According to ωB97M-V//ωB97X-D3(BJ), gaseous Mo(O)H (name: hydridooxomolybdenum) (remark: a ground state's spin is unsure) has a Mo 4d character of the added electron's orbital in the geometry-optimised anion of 54 %, an O 2p character of the added electron's orbital in the geometry-optimised anion of 25 %, a proportion of the additional electron's orbital in the relaxed negative ion not described by the free atoms' occupied shells of 21 % and an RMS orbital radius of the additional electron in the relaxed negative ion of 1.8 Å.

At the B3LYP-D4/C-PCM with 12 explicit outer waters level, [NbO(OH)(H2O)4]²⁺ in aqueous solution (octahedral, singlet) shows an average Nb–O(oxo) bond length of 1.728 Å, a d_avg(Nb–OH) of 1.898 Å, a ⟨r(Nb–OH2)⟩ of 2.168 Å, an average number of H-bonds donated to outer-shell waters of 9 and a mean number of H-bonds accepted by the solute from the outer waters of 1.5.

According to TASK, near-interfacial V_O defect containing 2 added H atoms, a-HfO2 on a-InGa3Zn2O8 (1.0 Å into the amorphous HfO2 from interface 1) (remark: one site in one model; one charge is only metastable; the passivant doesn't stay bonded at the defect; the same calculation in HSE06 missed its lab check) has an E_t − E_v (+3/+2), a-InGa3Zn2O8 of -0.38 eV.

According to r2SCAN on r2SCAN+rVV10 geometries, the reaction Ge-S + HF → Ge-F + H-S of one molecule with one Ge-S bond in GeS2 (amorphous) (at one 2.27 Å bond picked as typical, with the attacked Ge bonded to 4 S, and the leaving S to 2 Ge at an angle of 82° to the bond) (remark: barely checked against measurements; a learned potential made the glass; probably about 0.2 eV too low, to judge by coupled cluster on molecules) has a barrier height ΔE‡ relative to the infinitely separated molecule and glass of 1.08 eV and an activation energy E_a from the lowest-energy pre-reaction state at the bond of 1.25 eV.

According to CCSD(T)//ωB97X-D3(BJ), the gas-phase ion-pair formation e⁻ + GeMe2Br2 → GeMeBr2⁻ + CH3⁺ + e⁻ (remark: not checked against measurements) has a minimum energy thermochemically required for the reaction at 0 K of 10.14 eV.

At the rev-vdW-DF2 level, the CH3OH adsorbate on Mo(111) (remark: this method missed its lab check) shows an adsorption energy (negative values indicate binding) of -0.91 eV and a formation energy relative to CH4(g), H2O(g) and H2(g) of 0.27 eV.

According to harmonic transition-state theory on r2SCAN+rVV10//rev-vdW-DF2, SiCl3I* dissociation to SiCl3* + I* over Si-terminated HfSi(210) (lattice constants b < c < a) (remark: the same calculation in rev-vdW-DF2 missed its lab check on barriers; the barrier may be too low, as DFT didn't follow the whole path; it probably has a faster way to split) has a log₁₀(k_−1/s⁻¹), reverse step, per site with θ = 1 for each reacting adsorbate, T = 300 °C of 3.0 and a log10 of the reaction probability per incident gas molecule at 300 °C of 0.0.

At the scalar-relativistic r2SCAN level, a pair of neutral Tc and Au atoms in vacuum (lowest electronic state found, classical scattering by the repulsive part of the potential, Au striking Tc at rest, by laboratory energy) (remark: not checked against measurements) shows a S_n at 301 eV of 693 eV Å², a S_n at 904 eV of 1370 eV Å², a S_n at 3012 eV of 2710 eV Å² and a S_n at 9035 eV of 4580 eV Å².

According to CCSD(T)//ωB97X-D3(BJ), the gas-phase dissociative ionization e⁻ + Co(CO)2(NO) → Co(CO)(NO)⁺ + CO + 2 e⁻ (remark: not checked against measurements; some of this molecule's thresholds have a large triples correction) has a minimum energy thermochemically required for the reaction at 0 K of 9.08 eV.

According to r²SCAN, the Ag_Zn-H_i associate in zincite (ZnO) (charge 0, Cs symmetry, atom: the defect's H, with 1 O and 1 Ag as neighbours) has a largest eigenvalue of the on-site force-constant matrix (all other atoms held fixed) of 39.8 eV/Å², a self-force constant along the middle principal axis with the rest of the lattice frozen of 1.84 eV/Å², an on-site force constant along the softest direction (all other atoms fixed) of 1.78 eV/Å² and a harmonic zero-point energy difference (H minus D) of 83 meV.

At the GGA-PBEsol level, the substitutionally Ga-doped Σ5 (310)[001] symmetric tilt GB in fcc Ag (one Ga atom per 0.27 nm² of boundary, pulled along its normal at 0 K with the lateral lattice held, 40-site bicrystal 4.1 Å across at its narrowest with boundaries 13 Å apart) (remark: not checked against measurements; too small to tell from the scatter between runs) shows a relative difference in ideal tensile strength (segregated minus clean boundary) of 2.1 %.

At the rev-vdW-DF2 level, ZnCl2 adsorbed on Ru(0001) (remark: this method missed its lab check; some starts fell apart, so it may be short-lived) shows an adsorption energy (negative values indicate binding) of -1.94 eV and a formation energy (reference species: Zn(s), HCl(g), H2(g)) of -2.73 eV.

At the HSE06 on r2SCAN geometries level, an O atom (bonded to 3 In; to 4 In without the defect; 2.96 Å from the defect) at interstitial H (charge -1; as a hydroxyl; nearest metals Zn at 2.4 Å, Zn at 2.4 Å, In at 2.6 Å, In at 2.7 Å and In at 2.9 Å) in In-Ga-Zn oxide (amorphous, 3:1:2 metal atomic ratio) (remark: such values missed their lab check; a learned potential made the glass; the structure isn't a minimum in HSE06; it may ionize in a larger cell; metals trap two of the electrons, and in HSE06 such forms are almost never as stable as charge +1; includes a lasting rearrangement of the glass) shows a NQCC C_Q for ¹⁷O of 5.42 MHz.

At the optB88-vdW//rev-vdW-DF2 level, the step Al(CH3)3(ad) + [Co(tmeda)Cl2](ad) → Al(CH3)3Cl(ad) + [Co(tmeda)Cl](ad) at the Al/Co-terminated (110) face of CoAl (tmeda: tetramethylethylenediamine) (remark: the same calculation in rev-vdW-DF2 missed its lab check; the program warned about an electronic state; only an estimate, as no saddle converged; further bonds break past the saddle) shows a reaction barrier referenced to the separately adsorbed reactants of 1.60 eV.

At the DD-PBE0 on HSE06 geometries level, the point defect Cr_Ga in alpha-GaN (charge +1, spin 1, about C3v symmetry, nucleus: Ga with 4 N at 1.94 to 1.99 Å, 3.2 Å from the atom with the most spin, mean of 3 alike) shows a ⁶⁹Ga quadrupole coupling constant of 13.9 MHz and a Voronoi spin population of the atom of 0.006 electrons.

According to ωB97X-D3(BJ), gaseous RhH(acac)(CH3)(CO) (acac: acetylacetonate) (remark: a species has a lower, rearranged form) has a μ_tot of 2.26 D.

At the ωB97M-V//ωB97X-D3(BJ) level, the gas-phase dissociation InMeEt⁻ → InMe⁻ + C2H5 (remark: not checked against measurements) shows a dissociation energy at 0 K of 2.04 eV.

According to HSE06+rVV10 on r2SCAN+rVV10 geometries, a single Co atom on free-standing graphene with an N-doped divacancy (4 rim C atoms replaced by N) (remark: the same calculation in r2SCAN+rVV10 missed its lab check) has a binding energy at the global-minimum site with respect to the free atom, positive if bound of 7.00 eV and a relative energy of the deepest site (zero: adatom on pristine sheet) of -6.73 eV.

According to r2SCAN+rVV10, CH3 adsorbed on bare W(110) (coverage 0.88 per nm², intact) has a net charge of the adsorbed species by Bader partitioning of -0.55 e, a work function shift upon adsorption of -0.34 eV and an absolute Hirshfeld spin moment of the adsorbate of 0.00 μ_B.

According to r2SCAN-D4/SMD//B3LYP-D4, H2SO4-facilitated water attack on cluster-modeled SiO2 (Si(OH)2F-OSiH3) with Si-O bond rupture in an aqueous medium (3 further explicit waters, etchant at 1 mol/L, its parts already together, an alternative to the lowest path found, associative path) (remark: this method missed its lab check) has a ΔG‡ at 25 °C (maximum rise in G from the reactants or any prior minimum) of 62.1 kJ mol⁻¹.

According to r2SCAN ΔSCF, the Ge_Si-Se_Si associate in diamond cubic Si [Fd-3m, #227] (charge 0, atom: Si with 3 Si at 2.33 to 2.34 Å and 1 Se at 2.49 Å, 2.5 Å from the defect) (remark: such values missed their lab check; one k-point can split like atoms by about 0.3 eV; the frozen core may make Si's shifts 10 to 20% too large) has a ΔBE(Si 2p) vs. defect-free bulk of 0.24 eV, an initial-state component of the silicon 2p XPS chemical shift, referenced to the defect-free host of 0.65 eV and a screening contribution to the Si 2p binding-energy shift with respect to the pristine crystal of -0.41 eV.

At the LAK + Boltzmann transport with a constant mean free path level, hexagonal La-Mg-Bi compound La3MgBi5 [P6_3/mcm, #193] (r2SCAN structure) (remark: not checked against measurements; without dispersion, so weakly bound layers or chains may lie too far apart) shows an orbital MR (B ⊥ I, Bλ = 100 T nm, three-axis average) of 6.5 %, an orbital MR (B ⊥ I, Bλ = 1000 T nm, three-axis average) of 97 %, an orbital Δρ_∥/ρ_0 averaged over three axes at Bℓ = 100 T·nm of 2.7 % and an orbital Δρ_∥/ρ_0 averaged over three axes at Bℓ = 1000 T·nm of 28 %.

According to HSE06 on r2SCAN geometries, an In atom (neighbours O at 2.05, 2.16, 2.18, 2.27 and 2.32 Å; H at 2.02 Å; nearest metal Ga at 3.06 Å; 2.02 Å from the defect) at interstitial H (charge 0; as H on metal; nearest metals In at 2.0 Å, Ga at 2.1 Å, Ga at 2.7 Å, Ga at 2.7 Å and In at 2.8 Å) in amorphous phase of InGaZnO4 (3 K/ps quench) (remark: a learned potential made the glass; the structure isn't a minimum in HSE06; this form is never the stable one in HSE06) has a s contribution to the local spin moment in the PAW sphere of -0.007 electrons, a spin-up minus spin-down p occupancy of the atom's PAW sphere of 0.003 electrons and a l = 2 spin population in the atom's PAW augmentation sphere of 0.018 electrons.

At the r²SCAN level, a Ga2Se3 monolayer in the α-In2Se3 structural family (at -1% biaxial strain, in a form that is polar, but stacked as AbBaC, on the polar form's lattice) (remark: not checked against measurements) shows a total energy minus that of the polar structure of 9.44 meV per 5-atom cell.